DFT results

Nb (columbium), (100) slab by r2SCAN → work function 3.53 eV; vs lab value: work function 4.18 eV ((100) face, field emission)
Ag16Cd7VSi8O32 (space group P1) by r2SCAN (remark: the magnetic order is undecided) → magnetic moment 0.03 μB per atom
TbB (space group Cmcm) by r2SCAN+D4 (remark: 4f moments left out) → magnetic moment 0.00 μB per atom
Sc5W2C7 (space group C2/m), (30-1) slab by r2SCAN+rVV10 → work function 4.28 eV
Pb3(BO3)2 (space group C2/m) by r2SCAN → holes' distance to the next band at their edge 0.83 eV
fresnoite-type Rb2V3O8, (100) slab by r2SCAN+rVV10 (remark: a learned potential puts a cut that couldn't be used 0.17 J/m² lower) → semilocal electron affinity 3.43 eV, semilocal ionisation energy 4.66 eV
ZnIn2SnSb4 (space group I-42m), S interstitial (S_{i}) by the study of a defect (r2SCAN, against HSE06's band edges) → defect's formation energy in mid-gap, under the growth that favours it 2.26 eV, interstitial's formation energy in mid-gap, from its element 0.70 eV
Ba8Zn7Pd(CO3)8F16 (space group P-6), spin polarisation off by r2SCAN → density 5.05 g/cm³, cohesive energy 5.23 eV/atom
Hf2TiO6 (space group Pbcn), ion: H, by: interstitial, directions: 3 by HSE06 (on a learned potential's structures, which DFT didn't relax again where its forces were small, with any size correction from that potential's own relaxations, and in HSE06's lattice) → migration barrier for interstitial H in all three directions, by HSE06 1.168 eV
zinc-blende ZnPo by r2SCAN → shear modulus 20 GPa, Young's modulus 51 GPa
Sc5HfN4 (space group C2/m) by r2SCAN+rVV10, for its lowest face → surface energy 1.41 J/m², work function 2.72 eV
GaGe2Bi (space group I-42d), (112) slab by r2SCAN+rVV10 → surface energy 0.68 J/m²